Crystal & Space group & Case & Functional & Volume [A^3/atom] \\
\hline
MoWB$_4$ & P$\bar{6}$m2 & (2+2) SL & PET-MAD-S 1.6 (machine-learned potential) & 9.1 \\